Calculated properties

1. MnAu2Ga (space group Fm-3m), +1.2% uniaxial strain along [110]: r2SCAN mean density of states in a window of roughly ±0.2 eV centred on EF 0.362 states/eV per atom, average electron speed at the Fermi level 9.329 10⁵ m/s, spin polarization ratio near the Fermi energy -21.77 %, largest on-site spin moment 4.235 Bohr magnetons